Computed values

(101)-oriented Pd₅AlGe surface (P4/mmm, #123) by r2SCAN (remark: on (101), with the saddle 0.56 eV below the gas) => barrier to splitting gaseous H2S in r2SCAN 0.00 eV
Bi8V7MoO32 (C2) by r2SCAN => volume 13.3 Å³/atom
In₂₇AsP₂₆ (F4̄3m, #216) by r²SCAN+rVV10 => shear modulus 34 GPa, Young's modulus 87 GPa
Zn₂GaVN₄ (I4̄, #82) by r2SCAN => formation energy -0.60 eV/atom
Hf₃Co (Cmcm, #63) by r2SCAN => magnetic moment 0.00 μB/atom
(100)-oriented Hg₃OCl₄ surface (P2₁3, #198) by r²SCAN+rVV10 (remark: about 0.5 eV more on a face of like energy) => semilocal electron affinity 5.55 eV, semilocal ionisation energy 7.43 eV
(210)-oriented Ba₂BiInO₆ surface (Fm3̄m, #225) by r2SCAN => surface energy 1.19 J/m2
CoSn (P6/mmm, #191) by r2SCAN => density 8.62 g/cm³, cohesive energy 3.94 eV/atom, states at Fermi level 0.507 per eV per atom